How well do first-principles methods describe cubic MoC?

### Band gap
| source | value | notes |
|---|---|---|
| experiment | 0 eV | NaCl type, a metal, no gap |
| MS2 | 0.00 eV | calculated |
| DFT (LDA) | 0.00 eV | calculated |
| vdW-DF-cx | 0.00 eV | calculated |
| DFT (r2SCAN) | 0.00 eV | calculated |
| WC | 0.00 eV | calculated |
| LDA (VWN) | 0.00 eV | calculated |
| GW (G0W0 from PBE) | 0.00 eV | calculated |
| OFR2 | 0.00 eV | calculated |
| WC+SOC | 0.00 eV | calculated |
| DFT-PBE | 0.00 eV | calculated |
| AM05 | 0.00 eV | calculated |
| hybrid DFT (HSE06) | 0.00 eV | calculated |
| PW91+SOC | 0.00 eV | calculated |
| DFT-PBEsol | 0.00 eV | calculated |

### Density
| source | value | notes |
|---|---|---|
| experiment | 9.15 g/cm³ | fcc |
| DFT-PBEsol | 8.811 g/cm³ | calculated |
| DFT-PBE | 8.61 g/cm³ | calculated |
| DFT (LDA) | 8.916 g/cm³ | calculated |
| DFT (r2SCAN) | 8.65 g/cm³ | calculated |

### Lattice constant a
| source | value | notes |
|---|---|---|
| experiment | 4.28 Å | α, cubic |
| DFT (LDA) | 4.316 Å | calculated |
| DFT-PBE | 4.365 Å | calculated |
| DFT (r2SCAN) | 4.364 Å | calculated |
| DFT-PBEsol | 4.334 Å | calculated |